HSE06 with spin–orbit coupling gives sample 4 of the contact of amorphous Ti0.33Si0.67 on silicon with Si replaced by B at plane 3, site 4 (4 Si neighbours) an energy of segregation from the bulk of -0.26 eV and a ΔΦ_Bn of 0.742 eV.
HSE06 with spin–orbit coupling predicts that P for Si in plane 1 (site 2, with 1 Ti and 4 Si as neighbours) at a contact of amorphous Ti0.50Si0.50 on Si, wide sample 9 has an energy of segregation from the bulk of -1.11 eV and a ΔΦ_Bn of -0.103 eV.
r2SCAN (our DFT code, unrelaxed, k points: 4) gives sample 2 of the contact of amorphous Ti0.33Si0.67 on silicon with Si replaced by Al at plane 2, site 1 (4 Si neighbours) an energy of segregation from the bulk of -0.12 eV and a ΔΦ_Bn of 0.363 eV.
HSE06 (VASP, unrelaxed, k points: 2, spin orbit: False) gives Sb for Si in the film (site 1, with 1 Ti and 3 Si as neighbours) at a contact of amorphous Ti0.50Si0.50 on Si, sample 4 an energy of segregation from the bulk of -0.77 eV and a ΔΦ_Bn of -0.127 eV.
HSE06 (VASP, unrelaxed) gives the phosphorus dopant replacing germanium at site 7 of plane 1, next to 3 Ti, 1 Ge and 2 Si atoms, in an amorphous Ti0.50(Si,Ge)0.50 contact to Si0.5Ge0.5 (wide sample 2) an energy of segregation from the bulk of -0.97 eV and a ΔΦ_Bn of -0.073 eV.
HSE06 with spin–orbit coupling predicts that As for Si in plane 4 (site 1, with 4 Si as neighbours) at a contact of amorphous Ti0.33Si0.67 on Si, sample 3 has an energy of segregation from the bulk of -0.53 eV and a ΔΦ_Bn of -1.06 eV.
r2SCAN (VASP, unrelaxed, k points: 4) predicts that Ga for Si in plane 2 (site 3, with 2 Ti and 4 Si as neighbours) at a contact of amorphous Ti0.50Si0.50 on Si, sample 14 has an energy of segregation from the bulk of -1.24 eV and a ΔΦ_Bn of 0.140 eV.
HSE06 with spin–orbit coupling predicts that sample 21 of the contact of amorphous Ti0.50Si0.50 on silicon with Si replaced by S at plane 3, site 2 (4 Si neighbours) has an energy of segregation from the bulk of -1.72 eV and a ΔΦ_Bn of -0.645 eV.
HSE06 (our DFT code, unrelaxed, k points: 2) predicts that sample 2 of the contact of amorphous Co0.50Si0.50 on silicon with Si replaced by P at plane 2, site 1 (4 Si neighbours) has an energy of segregation from the bulk of -0.95 eV and a ΔΦ_Bn of -0.500 eV.
HSE06 with spin–orbit coupling predicts that Ga substituting for Ge in plane 3 (site 4, 2 Ge and 2 Si neighbors) at the a-Ti0.50(Si,Ge)0.50/Si0.5Ge0.5 interface, sample 1 has an energy of segregation from the bulk of -0.61 eV and a ΔΦ_Bn of 0.642 eV.
r2SCAN (VASP, relaxed, k points: 4, spin orbit: False) predicts that sample 3 of the contact of amorphous Ni0.50Si0.50 on silicon with Si replaced by Sb at plane 3, site 1 (4 Si neighbours) has an energy of segregation from the bulk of -0.58 eV, a ΔΦ_Bn of -0.801 eV and an added volume ΔV from the dopant of 7.48 Å³.
r2SCAN (VASP, relaxed, k points: 4) predicts that B for Si in plane 1 (site 1, with 1 Ti, 1 Ge and 3 Si as neighbours) at a contact of amorphous Ti0.50(Si,Ge)0.50 on Si0.5Ge0.5, sample 18 has an energy of segregation from the bulk of -0.68 eV, a ΔΦ_Bn of 0.160 eV and an added volume ΔV from the dopant of -8.78 Å³.
r2SCAN (our DFT code, on VASP's structure) gives sample 2 of the contact of amorphous Co0.50Si0.50 on silicon with Si replaced by As at plane 4, site 2 (4 Si neighbours) an energy of segregation from the bulk of -0.65 eV and a ΔΦ_Bn of -0.840 eV.
HSE06 (VASP, unrelaxed, k points: 2) gives substitutional B on Si site 1 (3 Co and 2 Si neighbors) in layer 1 of the a-Co0.50Si0.50/Si interface (sample 1) an energy of segregation from the bulk of -0.68 eV and a ΔΦ_Bn of -0.02 eV.
r2SCAN (our DFT code, on VASP's structure, k points: 4) gives a-Ti0.50(Si,Ge)0.50/Si0.5Ge0.5 contact sample 3 with interstitial S in the film (site 1, neighbors: 1 Ti, 3 Ge, 2 Si) an energy of segregation from the bulk of -2.23 eV and a ΔΦ_Bn of 0.102 eV.
r2SCAN (VASP, relaxed, k points: 4) gives selenium incorporated in the film on the silicon site surrounded by 6 titanium and 1 silicon atoms (site 13) in sample 8 of silicon contacted with amorphous Ti0.50Si0.50 an energy of segregation from the bulk of -2.00 eV, a ΔΦ_Bn of 0.049 eV and an added volume ΔV from the dopant of 3.50 Å³.
HSE06 (VASP, unrelaxed, k points: 2) predicts that As_Ge on the film side of the a-Ti0.50(Si,Ge)0.50/Si0.5Ge0.5 interface (site 6, coordinated by 5 Ti and 2 Si, sample 6) has an energy of segregation from the bulk of -1.15 eV and a ΔΦ_Bn of -0.06 eV.
HSE06 with spin–orbit coupling gives Al substituting for Si in the film (site 1, 2 Ge and 2 Si neighbors) of the amorphous Ti0.50(Si,Ge)0.50/Si0.5Ge0.5 contact (sample 11) an energy of segregation from the bulk of -0.87 eV and a ΔΦ_Bn of 0.146 eV.
r2SCAN (our DFT code, on VASP's structure, k points: 4) predicts that interstitial P in the amorphous film of an a-Zr0.50Si0.50/Si contact (site 2, 3 Zr and 3 Si neighbors, sample 2) has an energy of segregation from the bulk of -1.46 eV and a ΔΦ_Bn of 0.219 eV.
r2SCAN (our DFT code, unrelaxed, k points: 3, spin orbit: False) predicts that the In-doped a-Ti0.50Si0.50/Si contact (wide sample 6, dopant on Si site 10 in the film, next to 5 Ti + 3 Si) has an energy of segregation from the bulk of -0.33 eV and a ΔΦ_Bn of 0.001 eV.